First-principles data

| compound | space group | functional | remark | formation energy [eV/atom] | expt. |
|---|---|---|---|---|---|
| SeO2 | P42/mbc | r2SCAN+D3(BJ) | - | -0.7 | formation enthalpy -224 kJ/mol, or -0.774 eV/atom |
| MgCoNi2C (magnesium cobalt nickel carbide) | P4/mmm | r2SCAN meta-GGA | - | -0.1 | - |
| AgSn2 | R-3m | MS2 | doubtful: it includes the strain energy of another functional's geometry | 0.0 | - |
| GaAl7P8 (gallium aluminum phosphide) | P3m1 | DFT-LDA | doubtful: it includes the strain energy of another functional's geometry | -0.6 | - |
| LaAu4 | I4/mmm | MS-B86bl | - | -0.6 | - |
| Sc2SnSe4 (scandium tin selenide) | C2/m | r2SCAN meta-GGA | - | -1.5 | - |
| Ta3Zr5 | P4/mmm | r2SCAN+D3(BJ)+SOC | - | 0.2 | - |
| Ag-Cu compound AgCu | Pm-3m | HSE06 hybrid DFT | - | 0.1 | - |
| PbSiS2Se2 | C2 | PET-OMAD-S (machine-learned potential) | - | -0.3 | - |
| Cd5Hg2S6Se | Imm2 | DFT (PBEsol) | - | -0.5 | - |
| Mn-Pt-Cu compound MnPtCu2 | I4/mmm | PET-OMat-S (machine-learned potential) | - | -0.2 | - |
| HfZn3 | Pm-3m | RPA@r2SCAN | - | -0.2 | - |